First-principles data

Crystal	Space group	Theory	Lowest zone-center optical phonon frequency (negative if imaginary) [cm-1]
intermetallic W2AuAl	I4/mmm	DFT (PBEsol)	75.40